Computed values

With PET-OMat-S (machine-learned potential), we obtain for Mo2Cr3Fe intermetallic (space group R-3m) a shear modulus (Hill average) of 69.36 GPa, a Young's modulus (Hill average) of 188.3 GPa, an elastic constant C11 of 329.8 GPa, an elastic constant C12 of 175.0 GPa, an elastic constant C13 of 162.2 GPa and an elastic constant C33 of 323.0 GPa. Calculations on AgTi intermetallic (space group Cmme) (with the lattice vectors of MgTi) with PBEsol yield a phonon-limited resistivity at 300 K of 53.6 μΩ cm. Calculations on TiAgCu4 (space group F-43m) with r²SCAN+SOC yield a density of states within about 0.2 eV of the Fermi level of 0.658 states/eV per atom. Calculations on Cd3STe2 (space group C2) with r²SCAN yield a formation energy of -0.52 eV/atom.